{"compound": "(2×1)-reconstructed Si0.5Ge0.5(100) with each dimer atom capped by a single Cl", "system": "surface Si atom (bonded to Si and 2 Ge, and to F of the adsorbate; 3.3 Å below the adsorbate-free surface's top heavy atom) beside reacted NF3 (split into FN (on Ge and Si), F (on Si) and F (on Ge)), coverage 0.82 per nm²", "method": "r2SCAN+rVV10", "remark": "one random arrangement of the alloy; other products may be lower", "length of the Si–Si bond [Å]": 2.34, "minimum Si–Ge bond length [Å]": 2.36, "longest Si–Ge bond [Å]": 2.40, "Si(surface)-F(adsorbate) bond distance [Å]": 1.63}